{"formula": "monoclinic HfO2", "sg": "P21/c", "case": "C on O's site next to interstitial Cu, charge 0, at a 4-fold site of O, C1 symmetry", "xc": "PBEsol at r2SCAN's lattice", "d(C–Cu) at the defect [Å]": 1.856}